Task: estimate the Boltzmann equation in PET-MAD, on a structure that the potential relaxed and DFT didn't result for Ba$_{2}$SrSiO (space group #62) (temperature: 300).
Answer: average κ$_{L}$ at 300 K (MLIP, BTE) 1.61 W m⁻¹ K⁻¹, phonon thermal conductivity in the direction of highest conductivity at 300 K from Boltzmann transport calculations with an ML potential 1.77 W m⁻¹ K⁻¹, Boltzmann-transport lattice thermal conductivity κ$_{l}$ along the poorest-conducting direction at 300 K from a machine-learned force field 1.42 W m⁻¹ K⁻¹, MLIP-based Boltzmann-transport lattice thermal conductivity anisotropy (highest/lowest direction) at 300 K 1.25, directionally averaged lattice thermal conductivity κ$_{L}$ of the isotopically pure crystal at 300 K from the phonon BTE with an ML potential 1.61 W m⁻¹ K⁻¹ and MLIP-BTE average phonon linewidth normalized by frequency at 300 K 5.0 %

Task: estimate the Boltzmann equation in PET-MAD (on a structure that the potential relaxed and DFT didn't) result for PbBi$_{2}$Te$_{4}$ (lead bismuth telluride) (space group #166) (temperature: 300).
Answer: average κ$_{L}$ at 300 K (MLIP, BTE) 1.10 W m⁻¹ K⁻¹, phonon thermal conductivity in the direction of highest conductivity at 300 K from Boltzmann transport calculations with an ML potential 1.40 W m⁻¹ K⁻¹, Boltzmann-transport lattice thermal conductivity κ$_{l}$ along the poorest-conducting direction at 300 K from a machine-learned force field 0.50 W m⁻¹ K⁻¹, MLIP-based Boltzmann-transport lattice thermal conductivity anisotropy (highest/lowest direction) at 300 K 2.98, directionally averaged lattice thermal conductivity κ$_{L}$ of the isotopically pure crystal at 300 K from the phonon BTE with an ML potential 1.10 W m⁻¹ K⁻¹ and MLIP-BTE average phonon linewidth normalized by frequency at 300 K 3.3 %